r²SCAN gives Sc2Au2Zn3 (C2/m) a bulk modulus of 108 GPa.